Calculated properties

Within BEEF-vdW, on RPBE's structures, the (001) surface of ScTiSb in P4/nmm is found to have an energy of adsorption Ead of oxygen at the BEEF-vdW level of -1.36 eV.
The (10-17) surface of Ta2Cr2C3 in R-3m (slab: large) was studied in BEEF-vdW, on RPBE's structures, where its energy of adsorption Ead of oxygen at the BEEF-vdW level equals -1.42 eV.